Calculated properties

[r²SCAN+rVV10] amorphous Si30B8O72 (borosilicate glass, 4 B : 15 Si), one H2 molecule, solute at rest in its lowest-energy site in one amorphous cell, centred 2.98 Å from the nearest atom of the solute-free host, minimum solute–host separation r(H–O) = 2.68 Å (remark: the glass is a bond-switching model): harmonic wavenumber of the guest with the glass held still (highest mode) = 4360 cm-1, harmonic wavenumber of the guest with the glass held still (2nd highest mode) = 260 cm-1, harmonic wavenumber of the guest with the glass held still (3rd highest mode) = 250 cm-1, harmonic wavenumber of the guest with the glass held still (4th highest mode) = 150 cm-1, harmonic wavenumber of the guest with the glass held still (5th highest mode) = 120 cm-1
[r²SCAN] amorphous In-Ga-Zn-O (In:Ga:Zn = 3:1:2), O atom (bonded to 2 In, 1 Ga and 1 Zn; to 2 In and 1 Ga without the defect; 2.41 Å from the defect) at an O vacancy holding one H (charge -1; as H on metal; the missing O was bonded to 2 In, 1 Ga and 1 Zn; nearest metals Ga at 1.9 Å, Zn at 1.9 Å, In at 2.1 Å, In at 2.3 Å and In at 3.7 Å) (remark: not checked against measurements; a learned potential made the glass; metals trap two of the electrons, and in HSE06 such forms are almost never as stable as charge +1; without the cell's charged background, about 0.2 eV higher per unit of positive charge; with the core hole its sign may differ): initial-state O 1s binding-energy shift (relative to its element's mean in the defect-free film) = -0.21 eV, initial-state O 1s binding-energy shift (relative to the same atom without the defect) = -0.03 eV
[ωB97M-V/SMD//B3LYP-D4] splitting of the Si–Si linkage in Si(SiH3)2(OH)-SiH3 (a molecular model of silicon) by the combined action of HF and ethanoic acid in water, associative route in 1 M pre-associated etchant with 3 extra explicit solvent waters (remark: this method missed its lab check): Gibbs energy of the reactant complex relative to the separated reactants (25 °C) = 27.0 kJ/mol, Gibbs energy of the first transition state relative to the separated reactants (Si-F forms, 25 °C) = 67.4 kJ/mol, Gibbs energy of the intermediate relative to the separated reactants (adduct, 25 °C) = 57.2 kJ/mol, Gibbs energy of the second transition state relative to the separated reactants (Si-Si breaks and H transfer, 25 °C) = 86.7 kJ/mol, Gibbs energy of the product complex relative to the separated reactants (25 °C) = -85.9 kJ/mol
[r²SCAN+rVV10] hydroxylated m-ZrO2(-111), bridging OH coverage 4.5 nm⁻², reaction O-H* + MoCp2H2 → O-MoH(C5H5)2* + H2 (MoCp2H2 = bis(cyclopentadienyl)dihydridomolybdenum), surface cell area 1.33 nm² (remark: this method missed its lab check on barriers): transition-state energy (relative to the separated reactants) = 1.01 eV
[harmonic transition-state theory on rev-vdW-DF2] the reaction Al(N(CH3)2)Cl2* → AlCl2* + N(CH3)2* on Al/Ni-terminated NiAl(110) (remark: this method missed its lab check on barriers): log10 of the forward rate constant in s⁻¹ (200 °C) = 4.0, log10 of the forward rate constant in s⁻¹ (300 °C) = 5.8, log10 of the forward rate constant in s⁻¹ (400 °C) = 7.0, log10 of the backward rate constant in s⁻¹ (300 °C, per site at unit coverages) = 11.6, log10 of the reaction probability per collision from the gas (300 °C) = 0.0
[r²SCAN+rVV10] H-terminated Ge(001)-(2×1), reaction SiHSiH3(g) + H* → SiH2(SiH3)* (insertion in a surface bond) at a surface Sn atom next to Ge, 2.56 nm² supercell (remark: not checked against measurements; a structure isn't fully relaxed): reaction energy (from the separated reactants to the product) = -3.21 eV
[PBE0-D3(BJ)] gaseous Cu(iPr-amd)2, iPr-amd: N,N'-diisopropylacetamidinato: dipole moment = 0.62 D, HOMO energy = -5.36 eV, calculated HOMO-LUMO gap = 3.93 eV, zero-point energy = 1281.8 kJ/mol, standard entropy at 298 K = 750 J/(mol K), harmonic wavenumber of the strongest infrared band = 1596 cm-1
[r²SCAN] B1 MgO, P atom occupying an O lattice site, charge state -1: on-site force constant of P (in any direction) = 25.2 eV/Å²
[ωB97M-V//ωB97X-D3(BJ)] gas-phase dissociation TaF5(NH3)⁻ → TaF4(NH3)⁻ (as loosely held pieces) + F (remark: not checked against measurements): dissociation energy at 0 K = 5.54 eV
[optB88-vdW//r²SCAN+rVV10] a-HfO2 with an OH site density of 6.7 sites/nm², reaction [C4H10N]* + Hf(NMe2)4 → NMe2* + [C4H10N]Hf(NMe2)3 (Hf(NMe2)4 = tetrakis(dimethylamido)hafnium) at a full inhibitor layer of butylamine (bound by BuNH2 + OH* → C4H10N* + H2O; 4.2 per nm²), less one molecule per cell,, surface cell area 1.19 nm² (remark: not checked against measurements; from a constrained structure, not a true saddle; one patch of a glass that a learned potential made; the constraint may raise the top; the products lie above the transition state): transition-state energy (relative to the separated reactants) = -0.30 eV
[r²SCAN+rVV10//rev-vdW-DF2] elementary step Mo(CH2CHCHCH2)2* + O* → Mo(CH2CHCHCH2)(CH2CHCCH2)* + OH* on Mo(110) (remark: this method puts whole depositions too far uphill): reaction energy (each species adsorbed separately) = 0.76 eV
[RPBE//rev-vdW-DF2] elementary step SiCl3N(C(CH3)(NCH(CH3)2))(CH(CH3)2)* → SiCl2N(C(CH3)(NCH(CH3)2))(CH(CH3)2)* + Cl* over CoSi2(111) with Si termination: energy of the transition state relative to the gas-phase reactant = 2.43 eV